{"formula": "Co1 Fe1 O5 Ti1", "sg": "Cm, no. 8", "xc": "PBEsol", "density of states within about 0.4 eV of the Fermi level [states/eV per atom]": 0.493, "largest spin moment on one atom [μB]": 0.880}
{"formula": "Nb1 O6 Sr2 Zr1", "sg": "P4/mmm, no. 123", "xc": "PBEsol", "volume [Å³ per atom]": 13.5}
{"formula": "PbSnNCl", "sg": "R3m", "xc": "PBEsol", "remark": "doubtful", "mean Fermi velocity [10⁵ m/s]": 4.819}
{"formula": "Li5AgO2S", "sg": "P4/mmm", "xc": "r²SCAN", "hole mass (harmonic mean over directions) [m_e]": 1.157}
{"formula": "Sb2SeTe2", "case": "sheet", "xc": "PBEsol", "remark": "without LO-TO splitting", "top optical phonon [cm⁻¹]": 186}
{"formula": "C2 Si1 Ti1", "sg": "P6₃mc, no. 186", "xc": "PBEsol", "remark": "doubtful", "hole mass (harmonic mean over directions) [m_e]": 1.564}
{"formula": "Pt1 Te4 V1", "sg": "P2/m, no. 10", "xc": "vdW-DF-cx", "density of states within about 0.2 eV of the Fermi level [states/eV per atom]": 0.611, "spin polarisation near the Fermi level [%]": 47.26, "largest spin moment on one atom [μB]": 1.567}
{"formula": "spinel CdIn2O4", "sg": "Fd-3m", "xc": "PW91", "calculated band gap [eV]": 0.95}